DFT results

Within transition-state theory on optB88-vdW//r2SCAN+rVV10, the reaction MoO2Cl2 → MoO2Cl* + Cl* on pristine (100) surface of TiN (1.16 nm² cell, gas at 10 Pa) (remark: r2SCAN+rVV10 missed its lab check on sticking probabilities) is found to have a Arrhenius activation energy of the reaction from the adsorbed state (250 °C) of 0.88 eV, a log10 of the rate constant of the reaction from the adsorbed state in s⁻¹ (250 °C) of 4.2, a log10 of the reverse rate constant in s⁻¹ (250 °C) of 9.4 and a log10 of the forward rate per site in s⁻¹, ignoring the reverse reaction (250 °C) of 3.9.

Within r2SCAN-D4//ωB97X-D3(BJ), Br atom elimination from MnOBr upon gas-phase electron capture to leave the MnO⁻ anion (remark: not checked against measurements) is found to have a thermochemical threshold energy at 0 K of 1.87 eV.

a short-circuited TaC(111)/Hf$_{0.5}$Zr$_{0.5}$O$_2$(001)/TaC(111) capacitor with a polar Pca2_1 film and Ta-terminated electrodes (8 cation planes thick, ordered alloy, rock-salt TaC strained to fit the film, abrupt single-domain model, polarization counted from cubic fluorite, planes counted from the interface that the polarization points away from) was studied in r2SCAN+rVV10 (remark: not checked against measurements), where its mean cation Bader charge in cation plane 1 equals 2.34 e, its mean cation Bader charge in cation plane 2 equals 2.66 e, its mean cation Bader charge in cation plane 3 equals 2.67 e, its mean cation Bader charge in cation plane 4 equals 2.67 e, its mean cation Bader charge in cation plane 5 equals 2.67 e and its mean cation Bader charge in cation plane 6 equals 2.67 e.

Within HSE06 (partly with r2SCAN force constants) + T-matrix and Boltzmann transport, S$_\text{O}$ in B1 magnesium oxide (neutral, 1e20 defects/cm³) (remark: the same calculation in r2SCAN missed its lab check) is found to have a mean phonon-defect scattering rate from the mass change alone (2 THz) of 0.039 ns⁻¹, a mean phonon-defect scattering rate from the mass change alone (3 THz) of 0.21 ns⁻¹, a mean phonon-defect scattering rate from the mass change alone (4 THz) of 0.70 ns⁻¹, a mean phonon-defect scattering rate from the mass change alone (6 THz) of 4.5 ns⁻¹, a mean phonon-defect scattering rate from the mass change alone (8 THz) of 11 ns⁻¹ and a mean phonon-defect scattering rate from the mass change alone (12 THz) of 20 ns⁻¹.

the gas-phase reaction Al(CH3CH(CH2)CH3)2(N(CH3)2) → Al(CH3CH(CH2)CH3)2 + N(CH3)2 was studied in r2SCAN-D4//PBE0-D3(BJ) (remark: not checked against measurements), where its reaction enthalpy at 298 K equals 368.4 kJ/mol.

Within transition-state theory on rev-vdW-DF2//r2SCAN+rVV10, MoCl5 adsorbed on a full inhibitor layer of butanethiol (bound by BuSH + OH* → C4H9S* + H2O; 5.6 per nm²), less one molecule per cell, on Cu$_2$O(100) surface bearing 5.6 bridging OH groups per nm², representing the native oxide of copper (1.43 nm² cell, gas at 10 Pa) (remark: not checked against measurements; with estimated vibrations) is found to have a log10 of the equilibrium fractional coverage by the intact molecule, ignoring reactions (400 °C) of -7.3.

rock salt GaN with Zn on 12.5% of the cation sites and Ti on 12.5% of the cation sites (stress-free, one quasi-random Ga36Zn6Ti6N48 cell) was studied in HSE06 on r2SCAN+rVV10 geometries (remark: the same calculation in r2SCAN+rVV10 missed its lab check), where its energy relative to the wurtzite phase equals 697.4 meV per formula unit.

CH$_3$C(C)OH* dissociation to CH$_3$C(C)O* + H* at the (111) surface of iridium was studied in harmonic transition-state theory on RPBE//rev-vdW-DF2, where its log10 of the forward rate constant in s⁻¹ (200 °C) equals 10.9, its log10 of the forward rate constant in s⁻¹ (300 °C) equals 11.4, its log10 of the forward rate constant in s⁻¹ (400 °C) equals 11.7 and its log10 of the backward rate constant in s⁻¹ (300 °C, per site at unit coverages) equals 10.0.

Within r2SCAN+rVV10 on r2SCAN geometries, an Sb atom inserted into amorphous SiO$_2$ (charge +2, Fermi level at mid-gap, mean over cells' lowest sites) (remark: not checked against measurements; a learned potential made the glass) is found to have a solution energy (against bulk Sb) of 4.56 eV and a solution energy (against a free Sb atom) of 1.77 eV.

Within ωB97M-V without VV10//ωB97X-D3(BJ), gaseous HfHCl (name: chlorohydridohafnium) (remark: spin-contaminated) is found to have a dipole moment of 1.53 D.

Within PBEsol on HSE06 geometries, N$_\text{O}$ in corundum (aluminum oxide) (charge 0, spin 1/2, about C2 symmetry, nucleus: Al with 5 O at 1.84 to 2.02 Å and 1 N at 2.02 Å, 2.02 Å from the atom with the most spin, mean of 2 alike) is found to have a net spin on the atom (in its Voronoi cell) of 0.012 electrons.

amorphous HfO$_2$ was studied in r2SCAN+rVV10 (remark: a learned potential made the glass), where its calculated gap with tail states equals 4.43 eV.